r²SCAN+rVV10 gives a Hf-for-Y substitution (8-fold site) in O7 Sb1 Y3 [Cmcm] (substitution level 1/12) a net spin moment of the cell of 1 μB and a largest spin moment on one atom of 0.192 μB.
PBEsol predicts that a neutral N vacancy (next to 3 Sc and 1 Sn) in MgSc6SnN8 [P-42m] (32-atom cell) has a net spin moment of the cell of 0.914 μB and a largest spin moment on one atom of 0.090 μB.
PBEsol gives a Ge-for-As substitution in As1 Ga4 P3 [P222$_{1}$] (substitution level 1/4) (remark: doubtful) a net spin moment of the cell of 0.184 μB and a largest spin moment on one atom of 0.037 μB.
r2SCAN predicts that Sn substituting for Al (site 4 of 4) in InAl2PAs2 [P3m1] (1 in 16) (remark: doubtful: the moment doesn't fit the electron count, so bands are partly filled on this k-mesh) has a net spin moment of the cell of 0.556 μB and a largest spin moment on one atom of 0.085 μB.
SOGGA gives a Ru-for-Co substitution in Al1 Co4 Fe3 [P4/mmm] (substitution level 1/16) (remark: doubtful) a net spin moment of the cell of 55.32 μB.
PBEsol predicts that a neutral Hf vacancy defect (next to 4 S and 2 Se) in a sheet of Hf5 S8 Se2 (30-atom host supercell) (remark: doubtful: the moment doesn't fit the electron count, so bands are partly filled on this k-mesh) has a net spin moment of the cell of 0.667 μB and a largest spin moment on one atom of 0.217 μB.
AM05 gives a Mn-for-Mg substitution (4-fold site) in Mg2 Mo3 O8 [P6$_{3}$mc] (substitution level 1/4) a net spin moment of the cell of 5.001 μB.
TM predicts that a neutral N vacancy (next to 3 Al and 1 In) in InAl3N4 [Amm2] (32-atom cell) has a net spin moment of the cell of 0.969 μB and a largest spin moment on one atom of 0.084 μB.
r2SCAN predicts that a neutral O vacancy defect in Cr1 F3 O1 [P4$_{1}$] (40-atom host supercell) has a net spin moment of the cell of 10 μB and a largest spin moment on one atom of 2.388 μB.
HISS gives neutral antisite K on the Fr sublattice in F6 Fr2 K1 Ru1 [Fm$\bar{3}$m] (30-atom host supercell) a net spin moment of the cell of 3 μB and a largest spin moment on one atom of 0.755 μB.
HSE06 predicts that Te substituting for Ga in zinc-blende GaN [F-43m] (1 in 16) (remark: doubtful) has a net spin moment of the cell of 0.000 μB and a largest spin moment on one atom of 0.000 μB.
LDA gives a Ni-for-Sc substitution (site 2 of 2) in S3 Sc2 [Fddd] (substitution level 1/16) a net spin moment of the cell of 0.999 μB and a largest spin moment on one atom of 0.626 μB.